Crystal, Symmetry, System, Theory, Remark, Total hafnium spin population [electrons], Total oxygen spin population [electrons], Total scandium spin population [electrons], Total titanium spin population [electrons]
HfO2, Pca21, "Sc on Hf's site next to Ti on Hf's site, charge 0, spin 1/2, about C1 symmetry", PBEsol on HSE06 geometries, "a lower, rearranged state exists; the electron may be partly the host's own", -0.02, 1.05, -0.01, -0.03